Calculated properties

[LDA] YGe (space group C2/c), neutral C interstitial defect, periodic cell with 32 atoms: density of electronic states g(E) within roughly 0.4 eV on either side of the Fermi level = 0.562 states/eV per atom
[r2SCAN] Rh2PtIn (space group P4/mmm), neutral Pt-on-Rh antisite, 32-atom cell: density of electronic states g(E) within roughly 0.4 eV on either side of the Fermi level = 0.823 states/eV per atom